{"formula": "Si5CGe4", "sg": "Imm2", "xc": "GFN1-xTB (tight binding)", "arithmetic mean of the Voigt and Reuss shear moduli [GPa]": 43.55, "polycrystalline Young's modulus (Hill) [GPa]": 111.9, "Poisson's ratio from the Hill-averaged bulk and shear moduli": 0.285, "empirically predicted hardness HV [GPa]": 6.576, "aggregate compressional wave velocity VP [km s⁻¹]": 6.287, "polycrystalline transverse sound velocity [km s⁻¹]": 3.447}
{"formula": "Al3AsSb2", "sg": "Imm2", "case": "on the lattice of Ga3AsSb2", "xc": "PET-OMAD-S (machine-learned potential)", "wavenumber of the lowest-lying optical phonon at the Brillouin zone centre (negative if imaginary) [cm-1]": 61.81}
{"formula": "wurtzite ZnO", "case": "at 10 GPa", "xc": "HSE06@PBE", "theoretical minimum vertical band gap [eV]": 2.620, "experiment": "ZnO (P63mc) at ambient pressure: band gap = 3.37 eV (300 K)"}
{"formula": "KGe3VO9", "sg": "P-6c2", "xc": "DFT (r2SCAN)", "net magnetization [μB per atom]": 0.00}